{"compound": "hydroxylated (101) face of α-cristobalite SiO2 with 4.9 OH nm⁻² present as single silanols", "system": "band of the N-C stretch of CH2 bonded to C and N (mixed with the N-C stretch of CH3 bonded to N; the higher in wavenumber of 2 such; one mode per cell) at the reacting site after the step O-H* + Hf(NEtMe)4 → O-Hf(NEtMe)3* + HNEtMe, in-plane cell area of 1.6 nm²", "method": "r²SCAN+rVV10", "remark": "the product may have lower forms", "average length of the bonds undergoing the stretching vibration [Å]": 1.459, "longitudinal Cartesian force constant between the bonded atoms [eV/Å²]": 18.0, "portion of the band attributable to the stated motion [%]": 40}
{"compound": "amorphous InGaZnO4 with 6.9 OH per nm²", "system": "band of the Ga-O stretch of O bonded to Ga and Si (mixed with the Si-O stretch of O bonded to Ga and Si; one mode per cell) at the reacting site before the step O-H* + O-SiH3* → (O)2SiH2* + H2 (earlier: SiH3(NiPr2) binds at O-H and loses NiPr2 as HNiPr2), 1.2 nm² cell", "method": "r²SCAN+rVV10", "remark": "one small patch, and a learned potential made the glass", "average length of the bonds undergoing the stretching vibration [Å]": 1.794, "longitudinal Cartesian force constant between the bonded atoms [eV/Å²]": 17.7, "portion of the band attributable to the stated motion [%]": 67}
{"compound": "β-Si3N4(0001) with 6.0 NH2 and 6.0 NH per nm²", "system": "band of the N-H stretch of hydrogen-bonded NH2 bonded to Si (the lower in wavenumber of 2 such; one mode per cell) at the reacting site after the step N-HfCl(NH2)2* + NH3 → N-Hf(NH2)3* + HCl (earlier: HfCl4 binds at N-H and loses Cl as HCl, then NH3 replaces the grafted group's Cl with NH2, releasing HCl (twice)), 1.5 nm² cell", "method": "r²SCAN+rVV10", "remark": "the product may have lower forms", "average length of the bonds undergoing the stretching vibration [Å]": 1.026, "longitudinal Cartesian force constant between the bonded atoms [eV/Å²]": 36.0, "H···N hydrogen-bond length [Å]": 2.02}
{"compound": "bare Mo(110) surface", "system": "band of the W-F stretch of F bonded to W (one mode per cell) at the reacting site after the step WF6 → WF5* + F*, in-plane cell area of 1.1 nm²", "method": "r²SCAN+rVV10", "remark": "the product may have lower forms", "average length of the bonds undergoing the stretching vibration [Å]": 1.912, "longitudinal Cartesian force constant between the bonded atoms [eV/Å²]": 22.7}
{"compound": "hydroxyl-terminated monoclinic HfO2(-111) with 2.3 terminal and 2.3 bridged OH per nm²", "system": "band of the Hf-O stretch of O bonded to Hf and Si (mixed with the antisymmetric Hf-O stretch of O bonded to three Hf and Si; one mode per cell) at the reacting site after the step O-H* + SiCl4 → O-SiCl3* + HCl, in-plane cell area of 1.3 nm²", "method": "PBEsol", "remark": "the product may have lower forms", "average length of the bonds undergoing the stretching vibration [Å]": 2.063}
{"compound": "hydroxylated α-Al2O3(0001), with 15.3 bridging OH per nm²", "system": "band of the O-H stretch of weakly hydrogen-bonded OH bonded to two Al (mixed with the O-H stretch of hydrogen-bonded OH bonded to two Al; one mode per cell) at the reacting site after the step O-H* + SiH2Cl2 → O-SiH2Cl* + HCl, 1.4 nm² cell", "method": "PBEsol", "remark": "the product may have lower forms", "average length of the bonds undergoing the stretching vibration [Å]": 0.973}
{"compound": "bare Ru(0001) surface", "system": "band of the C-C stretch of CH3 bonded to C (2 modes per cell) at the reacting site before the step ZnEt* → Zn* + Et* (earlier: ZnEt2 dissociates at its bond to Et), in-plane cell area of 1.0 nm²", "method": "r²SCAN+rVV10", "average length of the bonds undergoing the stretching vibration [Å]": 1.531, "longitudinal Cartesian force constant between the bonded atoms [eV/Å²]": 16.8}
{"compound": "diamond (111) face with all top-layer carbon atoms singly terminated by hydrogen", "system": "band of the symmetric N-C stretch of CH3 bonded to N (mixed with the motion of the slab's own bonds; 4 modes per cell) at the reacting site after the step C-H* + Hf(NMe2)4 → C-Hf(NMe2)3* + HNMe2, in-plane cell area of 0.9 nm²", "method": "PBEsol", "remark": "the product may have lower forms", "average length of the bonds undergoing the stretching vibration [Å]": 1.444}
{"compound": "(2×1) reconstruction of clean Si(001)", "system": "band of the Si-H stretch of SiH2 bonded to Cl and Ge (2 modes per cell) at the reacting site after the step SiH3Cl(g) → SiH2Cl* + H* (at the two atoms of one dimer (bare Si and bare Ge)), in-plane cell area of 2.4 nm²", "method": "r²SCAN+rVV10", "remark": "the product may have lower forms", "average length of the bonds undergoing the stretching vibration [Å]": 1.482, "longitudinal Cartesian force constant between the bonded atoms [eV/Å²]": 17.0}
{"compound": "(10-10) face of AlN whose topmost Al atoms each carry one OH and whose topmost N atoms each carry one H", "system": "band of the Al-O stretch of OH bonded to Al (mixed with the bend of OH bonded to Al; motion of the slab's own bonds; 4 modes per cell) at the reacting site before the step O-H* + MoO2Cl2 → O-MoO2Cl* + HCl, in-plane cell area of 0.9 nm²", "method": "rev-vdW-DF2", "average length of the bonds undergoing the stretching vibration [Å]": 1.752}